Calculated properties

| formula | functional | remark | result |
|---|---|---|---|
| lone Co adatom on the Al-alloyed Mo(110) surface, with Al in 25% of top-layer sites | r2SCAN+rVV10 | functionals disagree on its spin; the added element's arrangement is assumed | shortest interatomic distance to Mo at the equilibrium adsorption site (lowest in energy) 2.40 Å; h_ad at the global-minimum site (zero at the clean surface's outermost atom) 1.57 Å; net Bader charge at the lowest-energy adsorption site -0.32 e; magnitude of the adatom's Hirshfeld magnetic moment (spin only) at the lowest-energy site 2.03 Bohr magnetons |
| a single Si adatom on bare β-Mo2N(001) | rev-vdW-DF2 | - | shortest interatomic distance to Mo at the equilibrium adsorption site (lowest in energy) 2.53 Å; h_ad at the global-minimum site (zero at the clean surface's outermost atom) 1.18 Å; net Bader charge at the lowest-energy adsorption site -0.30 e; magnitude of the adatom's Hirshfeld magnetic moment (spin only) at the lowest-energy site 0.00 Bohr magnetons |
| single Mo adatom on a monolayer of Mo adopting the in-plane lattice of Ru(0001) | r2SCAN+rVV10 | the added element's arrangement is assumed | shortest interatomic distance to Mo at the equilibrium adsorption site (lowest in energy) 2.43 Å; h_ad at the global-minimum site (zero at the clean surface's outermost atom) 1.82 Å; net Bader charge at the lowest-energy adsorption site -0.01 e; magnitude of the adatom's Hirshfeld magnetic moment (spin only) at the lowest-energy site 0.00 Bohr magnetons |
| isolated Ru adatom on a pseudomorphic Mo monolayer on Ta(110) | r2SCAN+rVV10 | the added element's arrangement is assumed | nearest-neighbour distance to Mo at the saddle point for the most facile hop 2.32 Å; saddle-point height over the outermost atom of the clean surface, lowest-energy hopping path 1.74 Å; Bader charge at the saddle point of the lowest-barrier hop -0.59 e; magnitude of the adatom's Hirshfeld spin moment at the transition state of the lowest-barrier hop 0.00 Bohr magnetons |
| isolated Mo adatom on the single-layer W0.75Mo0.25/W(110) surface alloy | r2SCAN+rVV10 | the added element's arrangement is assumed | nearest-neighbour distance to Mo at the saddle point for the most facile hop 2.34 Å; saddle-point height over the outermost atom of the clean surface, lowest-energy hopping path 1.84 Å; Bader charge at the saddle point of the lowest-barrier hop -0.03 e; magnitude of the adatom's Hirshfeld spin moment at the transition state of the lowest-barrier hop 0.00 Bohr magnetons |